{"compound": "quartz (silica)", "space_group": "P3221", "system": "(S_{O} + Zr_{Si}) complex, net spin 0 μB at charge +2 and 1 μB at charge +1, in a metastable form at charge +2", "method": "DFT-r2SCAN", "remark": "it has rearranged away from the named sites", "configuration coordinate displacement ΔQ for the +2/+1 transition [amu^½ Å]": 7.15, "maximum atomic displacement between charge states +2 and +1 [Å]": 0.67}
{"compound": "fluorite calcium fluoride", "system": "point defect O_{F}, net spin 0 μB at charge +1 and 1 μB at charge 0", "method": "DFT-r2SCAN", "configuration coordinate displacement ΔQ for the +1/0 transition [amu^½ Å]": 5.60, "maximum atomic displacement between charge states +1 and 0 [Å]": 0.95}
{"compound": "4H-silicon carbide", "system": "(Sc_{Si} + H_{i}) complex, on the quasi-cubic site of Si, net spin 1 μB at charge -1 and 0 μB at charge -2, in a metastable form at charge -1", "method": "DFT-HSE06", "remark": "one charge is never the lowest (negative U)", "configuration coordinate displacement ΔQ for the -1/-2 transition [amu^½ Å]": 1.31, "maximum atomic displacement between charge states -1 and -2 [Å]": 0.22}
{"compound": "ordered Hf0.5Zr0.5O2", "space_group": "Pc", "system": "(V_{O} + H_{i}) complex, on the O site with 2 Hf + 2 Zr neighbours at a mean 2.19 Å, net spin 0 μB at charge -1 and 1 μB at charge -2, in a metastable form at charge -2", "method": "DFT-r2SCAN", "remark": "one charge would lose its carrier to a band", "configuration coordinate displacement ΔQ for the -1/-2 transition [amu^½ Å]": 2.31, "maximum atomic displacement between charge states -1 and -2 [Å]": 0.32}
{"compound": "wurtzite gallium nitride", "system": "(P_{N} + V_{N}) complex, net spin 1 μB at charge +2 and 0 μB at charge +1", "method": "DFT-r2SCAN", "remark": "one charge is never the lowest (negative U); one charge would lose its carrier to a band", "configuration coordinate displacement ΔQ for the +2/+1 transition [amu^½ Å]": 3.11, "maximum atomic displacement between charge states +2 and +1 [Å]": 0.22}
{"compound": "beta-silicon nitride", "space_group": "P63/m", "system": "(Si_{N} + H_{i}) complex, on the N site with 3 Si neighbours at a mean 1.74 Å, net spin 1 μB at charge +1 and 0 μB at charge 0", "method": "DD-r2SCAN", "remark": "one charge is never the lowest (negative U)", "configuration coordinate displacement ΔQ for the +1/0 transition [amu^½ Å]": 2.66, "maximum atomic displacement between charge states +1 and 0 [Å]": 0.37}
{"compound": "extra oxygen atom in an interstitial position near the boundary between Al2O3 (amorphous) and In2O3(001) (bixbyite)", "system": "7.5 Å into the bixbyite In2O3 from interface 1, bonded to 1 In + 2 O at charge +2, bonded to 4 In at charge -2", "method": "DFT-HSE06", "remark": "one site in one model; the defect moves or rebonds away from this site; its depth differs with its charge; this method missed its lab check; includes rebonding", "configuration coordinate displacement ΔQ for the 0/-2 transition [amu^½ Å]": 17.6}
{"compound": "zinc-blende GaAs", "space_group": "F-43m", "system": "Si on As's site next to a vacancy of As, net spin 0 μB at charge 0 and 1 μB at charge -1", "method": "DFT-HSE06", "remark": "one charge is never the lowest (negative U)", "configuration coordinate displacement ΔQ for the 0/-1 transition [amu^½ Å]": 5.45, "maximum atomic displacement between charge states 0 and -1 [Å]": 0.60}
{"compound": "anatase titanium dioxide", "system": "point defect N_{O}, net spin 2 μB at charge +3 and 1 μB at charge +2, in a metastable form at charge +2", "method": "DD-r2SCAN", "remark": "one charge is never the lowest (negative U)", "configuration coordinate displacement ΔQ for the +3/+2 transition [amu^½ Å]": 4.22, "maximum atomic displacement between charge states +3 and +2 [Å]": 0.63}
{"compound": "monoclinic zirconia", "space_group": "P21/c", "system": "point defect Tc_{Zr}, net spin 1 μB at charge +2 and 2 μB at charge +1", "method": "DD-r2SCAN", "configuration coordinate displacement ΔQ for the +2/+1 transition [amu^½ Å]": 2.11, "maximum atomic displacement between charge states +2 and +1 [Å]": 0.13}
{"compound": "InGaZnO4", "space_group": "P2/m", "system": "Sn on In's site next to interstitial O, with its cations ordered, on the In site with 6 O neighbours at a mean 2.19 Å, net spin 1 μB at charge 0 and 0 μB at charge -1", "method": "DFT-r2SCAN", "remark": "one charge is never the lowest (negative U); it has rearranged away from the named sites; the pair isn't bound at some charges", "configuration coordinate displacement ΔQ for the 0/-1 transition [amu^½ Å]": 7.33, "maximum atomic displacement between charge states 0 and -1 [Å]": 0.91}
{"compound": "H_i near Al2O3/As-terminated GaAs(001)", "system": "2.4 Å into the GaAs from interface 2, the lower As-terminated (001) face of GaAs against Al2O3, bonded to 1 As at charge +1, bonded to 1 Ga at charge -1", "method": "DFT-HSE06", "remark": "one site in one model; its depth differs with its charge; this method missed its lab check; includes rebonding", "configuration coordinate displacement ΔQ for the +1/-1 transition [amu^½ Å]": 12.1}